We ran PBEsol on r2SCAN+rVV10 geometries on the Pt(111)/w-GaN(0001)/Pt(111) capacitor in short circuit (monodomain ferroelectric 8 cation layers thick, fcc Pt constrained to its in-plane lattice, abrupt interfaces) (remark: not checked against measurements) and found that its out-of-plane electric field in the film (negative when opposite to the polarization) is 0.4 MV/cm.

We ran HSE06 hybrid DFT on the O vacancy in W(110)/m-HfO2(010)/W(110) with Δn_O = +5.6 nm⁻² (3-fold Hf-coordinated site in m-HfO2, 9.0 Å from the electrode's outermost plane at interface 1, 9.4×10¹³ cm⁻²) (remark: one site in one model; another charge is nearly as low) and found that its formal charge state of the defect at the electrode's E_F is 0.00 e, its Bader electron transfer from the defect to the electrode is 0.00 and its shortest distance across the vacancy, Hf-Hf is 3.28 Å.

When an Al atom (bonded to O and 2 C, and to Ni of the surface) of intact adsorbed AlMe2(OiPr) on bare NiAl(110) (coverage 1.08 per nm²) is calculated with r2SCAN on r2SCAN+rVV10 geometries, the Bader effective charge of aluminum in the ground state is 2.23 e, the QTAIM charge of Al in the presence of the core hole, including the hole's charge is 1.82 e and the extra electrons in the adsorbate's Bader volumes with the core hole relative to the ground state (overestimate of charge transfer) is 1.03.

When the aqueous species TaOCl2(OH)3²⁻ (distorted octahedral coordination, spin singlet) is calculated with B3LYP-D4/C-PCM with no outer waters, the highest ν_harm is 3807 1/cm.

When aqueous-phase scission of the germanium–oxygen bond in GeCl3-OGeH3 (a molecular model for GeO2) by the HF2⁻ ion (1 M etchant, 3 more waters treated explicitly, associative channel) is calculated with ωB97M-V/SMD//B3LYP-D4 (remark: this method missed its lab check; rough, as its top isn't a saddle), the gas-phase electronic term ΔE‡_gas of the Gibbs energy of activation at 25 °C is -17.2 kJ mol⁻¹, the continuum solvation contribution to the Gibbs energy of activation at 25 °C is 0.2 kJ mol⁻¹, the vibrational zero-point term in the activation Gibbs energy at T = 25 °C is 2.7 kJ mol⁻¹, the thermal enthalpy contribution to the Gibbs free energy of activation at 25 °C is 3.2 kJ mol⁻¹ and the ΔG‡ − ΔH‡ at 25 °C (entropic term, −TΔS‡) is 50.2 kJ mol⁻¹.

When wurtzite AlN with Zn on 6.25% of the cation sites and Mo on 2.08% of the cation sites (stress-free, one quasi-random Al44Zn3MoN48 cell) is calculated with HSE06 on r2SCAN+rVV10 geometries (remark: this method missed its lab check), the theoretical band gap E_g (counting any defect levels) is 2.1 eV.

When the gas-phase reaction VCp2 + NH3 → VCp(NH2) + CpH is calculated with ωB97M(2)//PBE0-D3(BJ) (remark: not checked against measurements; the saddle lies below the separated products; the barrier from the reactants' complex may be much higher), the one-step activation enthalpy at 298 K relative to the separated reactants is 170.2 kJ mol⁻¹.

We ran r2SCAN-D4//ωB97X-D3(BJ) on the gas-phase dissociative ionization e⁻ + Pd(PMe3) → Pd⁺ + PMe3 + 2 e⁻ (remark: not checked against measurements) and found that its thermodynamic threshold (T = 0 K) is 10.80 eV.